{"compound": "zirconium vanadium germanide ZrVGe", "space_group": "I4/mmm", "system": "(001) face, terminated by Zr over Ge", "method": "r²SCAN", "outward relaxation of surface Zr atoms relative to the slab center [Å]": -0.24}
{"compound": "6H-Ir2FeBa3O9", "system": "(10-10) face, terminated by a half-occupied layer of Ba2Fe2 over O", "method": "r²SCAN", "outward relaxation of surface Ba atoms relative to the slab center [Å]": -0.12, "outward relaxation of surface Fe atoms relative to the slab center [Å]": -0.64}